Compound & Case & Method & Transition-state interatomic distance of the Si–Cl bond broken in the reaction [angstrom] & Lower bound on the TS imaginary frequency [cm⁻¹] \\
\hline
bare Cu(100) & reaction SiH2Cl2 → SiH2Cl* + Cl* (dissociative adsorption), 1.01 nm² cell & r2SCAN+rVV10 & 2.66 & 167 \\